Crystal	Space group	Case	Functional	Remark	Depth of the highest filled level below the vacuum level [eV]
barium stannate (BaSnO3)	#221	(110) surface, cubic perovskite structure, 17.5 Å slab, relaxed in the 1×1 cell, a cut that shares one atomic plane's atoms between the two sides, with O outermost on both sides	DFT (r2SCAN)	may depend on the slab's thickness; may be a surface state	6.18